According to r²SCAN, NbCo2Ag (space group P4/mmm) (P4/mmm order with 67% unlike pairs) has a crystal density of 9.890 g/cm3 and a mean nearest-neighbor separation of 2.609 angstrom.